Task: estimate the HSE06 hybrid DFT result for Cl on As's site in zinc-blende GaAs (F-43m) (charge +1, spin 1/2, about C3v symmetry, nucleus: As with 4 Ga at 2.45 Å, 6.16 Å from the atom with the most spin, mean of 3 alike) (remark: this charge is never the stable one; the isotropic part lacks core polarization; in a test radical the isotropic part was over 25% off the all-electron value).
Answer: isotropic hyperfine coupling to arsenic-75 82.2 MHz and axial hyperfine interaction parameter b for ⁷⁵As (where A∥ = a + 2b) 6.16 MHz